At the r2SCAN+rVV10 level, the (10-10) surface of LiTl2TiCl6 in R-3 (6.0 Å film) shows a theoretical band gap of 0.73 eV.

According to mBJ, SbVO4 in Cmc21 has a theoretical band gap of 1.79 eV.

At the BEEF-vdW level, a (10-10)-oriented surface of Ba3Na3AsSb2 in P-62m (7.2 Å film) shows a theoretical band gap of 0.24 eV.

At the vdW-DF3-opt1 level, a (110)-oriented surface of half-Heusler IrTiAs (8.3 Å film) shows a theoretical band gap of 0.00 eV.

At the DFT-PBEsol level, a (001)-oriented surface of sanguite (potassium trichloridocuprate(II)) in P21/c (8.6 Å film) (remark: not the ground state; doubtful) shows a theoretical band gap of 0.00 eV.

According to DFT-PBEsol, BaSr3TiCoO8 in Amm2 has a theoretical band gap of 0.00 eV.

At the r2SCAN-L level, In2NbTa2Se6 in R32 shows a theoretical band gap of 0.00 eV.

At the DFT-HSE06 level, SrPbSTe in R3m shows a theoretical band gap of 2.31 eV.